Formula  Space group  Theory  Remark  Result
SrTe2  Pnma  r2SCAN+rVV10 shifted to the HSE06 gap  -  theoretical onset above band gap 0.12 eV; onset of direct absorption at 10 per μm 1.31 eV; direct absorption at 589 nm 60 per μm; efficiency of an ideal solar cell 0.5 μm thick by direct absorption 27.4 %
C12H8CdI2N2  C2/c  r2SCAN+rVV10  -  electrons per atom (filled shells, N 2p) 3.6; band centre from the valence band top (filled shells, N 2p) -4.67 eV; electrons per atom (filled shells, H 1s) 0.7; band centre from the valence band top (filled shells, H 1s) -6.14 eV; electrons per atom (filled shells, Cd 4d) 10; band centre from the valence band top (filled shells, Cd 4d) -7.17 eV
YZr4Co5  P4/mmm  DFT (r2SCAN)  -  volume 17.1 Å³ per atom
monoclinic SrVF$_5$  P2$_1$/c, no. 14  r2SCAN+U  -  electrons per atom (filled shells, V 3d) 2.9; band centre from the valence band top (filled shells, V 3d) -2.37 eV; electrons per atom (filled shells, F 2p) 5.7; band centre from the valence band top (filled shells, F 2p) -4.70 eV
cubic Tl$_6$MnCl$_8$  Fm$\bar{3}$m, no. 225  r2SCAN+U+rVV10 shifted to the HSE06 gap  -  onset of direct absorption at 10 per μm 4.15 eV; direct absorption at 589 nm 0.00 per μm; efficiency of an ideal solar cell 0.5 μm thick by direct absorption 1.7 %
rhombohedral Na$_2$AuZn$_3$  R$\bar{3}$m, no. 166  DFT (r2SCAN)  -  permittivity at 633 nm (ε1) -20; permittivity at 633 nm (ε2) 14
monoclinic Tb$_3$Co$_2$Ge$_4$  C2/m, no. 12  DFT (r2SCAN)  -  elastic constant (C44) 53.6 GPa; elastic constant (C55) 53.0 GPa; elastic constant (C66) 80.2 GPa; elastic constant (C15) 10.5 GPa; elastic constant (C25) 9.0 GPa; elastic constant (C35) -16.3 GPa
hexagonal MgCo$_6$AsP$_3$  P$\bar{6}$m2, no. 187  DFT (r2SCAN)  metallic, and in good metals electrons carry most of the heat  bulk over shear modulus 2.15; longitudinal sound speed 6.69 km/s; transverse sound speed 3.59 km/s; mean sound speed 4.00 km/s; Debye temperature 526 K; minimum lattice thermal conductivity 1.5 W/(m K)
tetragonal La$_2$Au$_4$Ge$_3$Bi  P$\bar{4}$m2, no. 115  DFT (r2SCAN)  -  quadrupole coupling size (Bi) 361 MHz; highest NQR line (Bi) 60.2 MHz
C13H12AgN3S2  P-1  r2SCAN+rVV10  -  elastic constant (C11) 23.5 GPa; elastic constant (C12) 13.0 GPa; elastic constant (C13) 9.6 GPa; elastic constant (C22) 23.7 GPa; elastic constant (C23) 8.9 GPa; elastic constant (C33) 20.1 GPa
La5YSn3  P63/mcm  DFT (r2SCAN)  -  magnetisation 0.20 T; spin polarisation at Fermi level 35 %
orthorhombic ordered CoSb$_{0.5}$P$_{0.5}$  Pmmn, no. 59  DFT (r2SCAN)  -  states at Fermi level with spin-orbit coupling 0.56 per eV per atom